RbBe4As3 [P4/mmm] was studied in PET-MAD-S 1.6 (machine-learned potential) (remark: without LO-TO splitting), where its highest zone-center phonon equals 535 cm-1.

Within DFT-r2SCAN, Ag4Zn [Immm] is found to have a theoretical band gap of 0.00 eV.

Within r2SCAN+SOC, Sr4Cu2N [I4/mmm] is found to have a theoretical band gap of 0.00 eV.

Within PET-MAD-S 1.6 (machine-learned potential), In5NP4 [Imm2] is found to have a formation energy of -0.26 eV/atom.